DFT results

DFT (r2SCAN) predicts that YCu2Ga5 in Immm has an electrons per atom (filled shells, Y 4d) of 2.1, a band centre from the Fermi level (filled shells, Y 4d) of -2.79 eV, an electrons per atom (filled shells, Cu 3d) of 9.7, a band centre from the Fermi level (filled shells, Cu 3d) of -4.17 eV, an electrons per atom (filled shells, Ga 4s) of 1.1 and a band centre from the Fermi level (filled shells, Ga 4s) of -6.89 eV.